Formula  experiment  Theory  Remark  Result
tetragonal ZnP2 (001) on top of cubic Sc2O3 (100)  -  r²SCAN+rVV10 with HSE06 band edges  -  valence-band offset (ZnP2 minus Sc2O3) 1.83 eV; conduction-band offset (ZnP2 minus Sc2O3) -1.73 eV
P4/nmm Ba2OTe(001) on C2/m In2Si2O7(110)  -  r²SCAN+rVV10 with HSE06 band edges  -  valence-band offset (Ba2OTe minus In2Si2O7) 2.91 eV; conduction-band offset (Ba2OTe minus In2Si2O7) 0.55 eV
orthorhombic ThSe2 (101) on top of trigonal Te (10-10)  -  r²SCAN+rVV10 with HSE06 band edges  -  valence-band offset (ThSe2 minus Te) -1.18 eV; conduction-band offset (ThSe2 minus Te) -0.54 eV
α-ZnAl2S4 (111) on top of trigonal MgI2 (0001)  -  r²SCAN+rVV10 with HSE06 band edges  -  valence-band offset (ZnAl2S4 minus MgI2) 1.51 eV; conduction-band offset (ZnAl2S4 minus MgI2) 0.78 eV
I-42d MgSiAs2(110) on I-42d CuGaSe2(110)  -  HSE06  this method missed its lab check  valence-band offset (MgSiAs2 minus CuGaSe2) -0.20 eV; conduction-band offset (MgSiAs2 minus CuGaSe2) 0.18 eV
orthorhombic BaCu2Se2 (101) on top of cubic SrF2 (111)  -  r²SCAN+rVV10 with HSE06 band edges  -  valence-band offset (BaCu2Se2 minus SrF2) 5.98 eV; conduction-band offset (BaCu2Se2 minus SrF2) -1.40 eV
cubic ZnSe (110) on top of cubic HfO2 (110)  -  r²SCAN+rVV10 with HSE06 band edges  -  valence-band offset (ZnSe minus HfO2) 2.36 eV; conduction-band offset (ZnSe minus HfO2) -0.73 eV
Pbcm PbO(100) on P4/ncc Sr3SiO5(110)  -  r²SCAN+rVV10 with HSE06 band edges  -  valence-band offset (PbO minus Sr3SiO5) -0.12 eV; conduction-band offset (PbO minus Sr3SiO5) -2.83 eV
tetragonal CdZnTe2 (100) [zincblende (110)] on top of orthorhombic BaZnOS (110)  -  r²SCAN+rVV10 with HSE06 band edges  -  valence-band offset (CdZnTe2 minus BaZnOS) 0.32 eV; conduction-band offset (CdZnTe2 minus BaZnOS) -1.53 eV
chalcopyrite MgGeAs2 (110) on top of tetragonal CdGeAs2 (110)  -  HSE06  not checked against measurements  valence-band offset (MgGeAs2 minus CdGeAs2) -0.35 eV; conduction-band offset (MgGeAs2 minus CdGeAs2) 0.72 eV
tetragonal PbTiO3 (100) on top of cubic ScPtSb (100)  -  r²SCAN+rVV10 with HSE06 band edges  -  valence-band offset (PbTiO3 minus ScPtSb) -2.89 eV; conduction-band offset (PbTiO3 minus ScPtSb) -0.81 eV
monoclinic Bi2Se3O10 (100) on top of NaCl-type HoN (100)  -  r²SCAN+rVV10 with HSE06 band edges  4f levels left out  valence-band offset (Bi2Se3O10 minus HoN) -2.80 eV
tetragonal LuVO4 (100) on top of tetragonal CsAgO (110)  -  r²SCAN+rVV10 with HSE06 band edges  -  valence-band offset (LuVO4 minus CsAgO) -3.22 eV; conduction-band offset (LuVO4 minus CsAgO) -1.53 eV
cubic Rb2S (111) on top of rhombohedral YOF (0001)  -  r²SCAN+rVV10 with HSE06 band edges  -  valence-band offset (Rb2S minus YOF) 3.31 eV; conduction-band offset (Rb2S minus YOF) -0.39 eV
orthorhombic ScAlN2 (010) [wurtzite (10-10)] on top of SnSe (010) (Cmcm)  -  r²SCAN+rVV10 with HSE06 band edges  -  valence-band offset (ScAlN2 minus SnSe) -1.68 eV; conduction-band offset (ScAlN2 minus SnSe) 2.04 eV
tetragonal ZrO2 (101) on top of rhombohedral Bi2GeTe4 (0001)  -  r²SCAN+rVV10 with HSE06 band edges  -  valence-band offset (ZrO2 minus Bi2GeTe4) -2.79 eV
orthorhombic Ca2Ge (011) on top of rhombohedral LaAlO3 (11-20)  -  r²SCAN+rVV10 with HSE06 band edges  -  valence-band offset (Ca2Ge minus LaAlO3) 4.43 eV; conduction-band offset (Ca2Ge minus LaAlO3) -0.12 eV
pyrochlore Gd2Ti2O7 (110) on top of cubic Ge (110)  -  r²SCAN+rVV10 with HSE06 band edges  4f levels left out  valence-band offset (Gd2Ti2O7 minus Ge) -3.67 eV; conduction-band offset (Gd2Ti2O7 minus Ge) 0.15 eV
cubic Ge (110) on top of cubic ZnSe (110)  the interface of Ge with ZnSe: valence band offset 1.52 eV (in size)  r²SCAN+rVV10 with dielectric-dependent hybrid r²SCAN band edges  -  valence-band offset (Ge minus ZnSe) 1.74 eV
orthorhombic Na2S5 (001) on top of orthorhombic GeAsSe (001)  -  r²SCAN+rVV10 with HSE06 band edges  -  valence-band offset (Na2S5 minus GeAsSe) 0.46 eV; conduction-band offset (Na2S5 minus GeAsSe) 0.96 eV
orthorhombic SrZrO3 (001) on top of cubic Y3Al5O12 (110)  -  r²SCAN+rVV10 with HSE06 band edges  -  valence-band offset (SrZrO3 minus Y3Al5O12) 0.48 eV; conduction-band offset (SrZrO3 minus Y3Al5O12) -0.46 eV
trigonal SnS2 (0001) on top of hexagonal MoTe2 (0001)  -  r²SCAN+rVV10 with HSE06 band edges  -  valence-band offset (SnS2 minus MoTe2) -1.78 eV; conduction-band offset (SnS2 minus MoTe2) -0.70 eV
P63mc InN(0001)A on P-421m BaSe3(100)  -  r²SCAN+rVV10 with HSE06 band edges  -  valence-band offset (InN minus BaSe3) -0.20 eV; conduction-band offset (InN minus BaSe3) -1.37 eV
tetragonal SrO2 (001) on top of tetragonal Ba2PbO4 (001)  -  r²SCAN+rVV10 with HSE06 band edges  -  valence-band offset (SrO2 minus Ba2PbO4) -0.48 eV; conduction-band offset (SrO2 minus Ba2PbO4) 1.81 eV
SiO2 (101) (P4_12_12) on top of hexagonal MoS2 (0001)  -  r²SCAN+rVV10 with HSE06 band edges  -  valence-band offset (SiO2 minus MoS2) -3.77 eV; conduction-band offset (SiO2 minus MoS2) 2.34 eV
F-43m SiC(100) on I4/mmm Sr2ZnN2(001)  -  r²SCAN+rVV10 with HSE06 band edges  -  valence-band offset (SiC minus Sr2ZnN2) -1.10 eV; conduction-band offset (SiC minus Sr2ZnN2) -0.49 eV
pyrochlore La2Zr2O7 (110) on top of trigonal Te (10-10)  -  r²SCAN+rVV10 with HSE06 band edges  -  valence-band offset (La2Zr2O7 minus Te) -2.07 eV; conduction-band offset (La2Zr2O7 minus Te) 3.06 eV
F-43m CuCl(100) on F-43m GaP(100), fit 2  -  r²SCAN+rVV10 with dielectric-dependent hybrid r²SCAN band edges  this method missed its lab check  valence-band offset (CuCl minus GaP) -0.16 eV; conduction-band offset (CuCl minus GaP) 0.58 eV
rhombohedral LaAlO3 (10-14) on top of tetragonal InGaSb2 (100) [zincblende (110)]  -  r²SCAN+rVV10 with HSE06 band edges  -  valence-band offset (LaAlO3 minus InGaSb2) -3.82 eV; conduction-band offset (LaAlO3 minus InGaSb2) 1.31 eV
monoclinic Zn3Mo2O9 (001) on top of antiperovskite K3OI (100)  -  r²SCAN+rVV10 with HSE06 band edges  -  valence-band offset (Zn3Mo2O9 minus K3OI) -1.85 eV; conduction-band offset (Zn3Mo2O9 minus K3OI) 0.20 eV
tetragonal CuInS2 (110) on top of tetragonal Ga2AsP (112) [zincblende (110)], lattice match 2  -  HSE06  not checked against measurements  valence-band offset (CuInS2 minus Ga2AsP) -0.30 eV; conduction-band offset (CuInS2 minus Ga2AsP) -0.87 eV
orthorhombic YAlO3 (001) on top of monoclinic Nb2O5 (100)  -  r²SCAN+rVV10 with HSE06 band edges  -  valence-band offset (YAlO3 minus Nb2O5) 0.00 eV; conduction-band offset (YAlO3 minus Nb2O5) 3.25 eV